Compound  Symmetry  Functional  Remark  Energy of mixing from CaAt2 and CaI2 in the P-3m1 structure [meV/atom]
triclinic Ca3At2I4  P-1  r²SCAN+rVV10  doubtful: it includes the strain energy of another functional's geometry  1.082